Computed values

## orthorhombic IrNiSi2 (Pmm2, #25)
hybrid DFT (HSE06) results
formation enthalpy: -0.60 eV atom⁻¹